{"compound": "Li2Te (110) covered by MgAl2O4 (110)", "method": "r2SCAN+rVV10", "work of separation (WoS) [J m-2]": 0.821, "minimum distance across the interface d_min [angstrom]": 1.83, "interfacial dipole energy [eV]": 0.183}
{"compound": "Al0.0625Ga0.9375Sb/GaSb on GaSb(001)", "method": "HSE06 + spin-orbit coupling", "barrier height for electrons going from Al0.0625Ga0.9375Sb to GaSb [eV]": -0.0187, "barrier height for holes going from Al0.0625Ga0.9375Sb to GaSb [eV]": -0.0320, "calculated bandgap of Al0.0625Ga0.9375Sb [eV]": 0.640, "calculated bandgap of GaSb [eV]": 0.589}
{"compound": "YOF (0001) with a Sr2ZnN2 (001) overlayer", "method": "r2SCAN+rVV10 with HSE06 band edges", "barrier height for holes going from Sr2ZnN2 to YOF [eV]": 5.05, "barrier height for electrons going from YOF to Sr2ZnN2 [eV]": 0.00708}
{"compound": "AlN/AlxGa1−xN (x = 0.6875) interface on AlN(0001)", "method": "HSE06 + spin-orbit coupling", "remark": "this method failed a lab check: barrier for holes", "barrier height for holes going from AlN to Al0.6875Ga0.3125N [eV]": -0.277}
{"compound": "CdBr2/HfS3 bilayer", "method": "HSE06 with r2SCAN's spin-orbit shift", "calculated bandgap of HfS3 [eV]": 1.94, "calculated bandgap of CdBr2 [eV]": 4.38}
{"compound": "Cu3NbS4 (100) covered by CdO (100)", "method": "r2SCAN+rVV10", "minimum distance across the interface d_min [angstrom]": 1.84}
{"compound": "Cu3Sn (100) covered by W5Si3 (101)", "method": "r2SCAN+rVV10", "work of separation (WoS) [J m-2]": 2.97, "minimum distance across the interface d_min [angstrom]": 2.43, "contact potential [eV]": 0.0542}
{"compound": "Im-3m Cr(111) on P63/mmc MoS2(0001)", "method": "r2SCAN+rVV10", "minimum distance across the interface d_min [angstrom]": 2.23, "interfacial dipole energy [eV]": -1.23}
{"compound": "Na3AgO2 (110) covered by Au (100)", "method": "r2SCAN+rVV10", "minimum distance across the interface d_min [angstrom]": 2.15, "interfacial dipole energy [eV]": 2.54}
{"compound": "ZrNI/WSi2N4 bilayer", "method": "r2SCAN+rVV10 with HSE06 band edges", "remark": "this method failed a lab check: barrier for holes", "barrier height for holes going from WSi2N4 to ZrNI [eV]": -0.332}
{"compound": "trigonal La2O3 (0001) covered by Ba5Nb4O15 (0001)", "method": "r2SCAN+rVV10", "work of separation (WoS) [J m-2]": 0.712, "minimum distance across the interface d_min [angstrom]": 2.51, "interfacial dipole energy [eV]": -1.20}
{"compound": "F-43m ZnTe(110) on P4/nmm BaHI(001)", "method": "r2SCAN+rVV10", "work of separation (WoS) [J m-2]": 0.141, "minimum distance across the interface d_min [angstrom]": 3.75, "interfacial dipole energy [eV]": -0.0415}